First-principles data

Task: estimate the r2SCAN result for tetragonal KWN2 (space group I-42d, No. 122).
Answer: density of W d states at the Fermi level 1.27 per eV per W atom